DFT results

Sr2Ir2Ge (C2/c) was studied in DFT (r2SCAN), where its D(E<sub>F</sub>) with spin-orbit interaction equals 0.19 per eV per atom.

Within DFT (r2SCAN), La<sub>5</sub>AgAu<sub>4</sub> (P4/mmm) is found to have a D(E<sub>F</sub>) with spin-orbit interaction of 0.75 per eV per atom.

Within DFT (r2SCAN), Ca2Pt4Sn3Bi (P-4m2) is found to have a D(E<sub>F</sub>) with spin-orbit interaction of 0.43 per eV per atom.

Within DFT (r2SCAN), SrAu<sub>2</sub>Zn (Pnma) is found to have a D(E<sub>F</sub>) with spin-orbit interaction of 0.41 per eV per atom.